Formula; Symmetry; System; Functional; Remark; Result
Co₃Ga₂Ge (cobalt gallium germanide); Cmmm; -; HSE06; -; "density of states within about 0.2 eV of the Fermi level 0.278 states/eV per atom; spin polarisation near the Fermi level -4.56 %; largest spin moment on one atom 1.032 μB"
Nb2Ni3; Immm; -; PBEsol; -; elastic Debye temperature 398.8 K
Mn-Fe-Pd compound MnFe₂Pd₃; P4/mmm; -; HSE06; "not the ground state; doubtful: it relaxed to a cell whose proportions differ from the given one's by over 8%"; "density of states within about 0.2 eV of the Fermi level 0.307 states/eV per atom; spin polarisation near the Fermi level -39.63 %; largest spin moment on one atom 4.417 μB"
RbK₂InCl₄ (rubidium potassium indium chloride); P2/m; (001) biaxial strain, ε = -0.75%; PBEsol; -; volume 31.5 Å³ per atom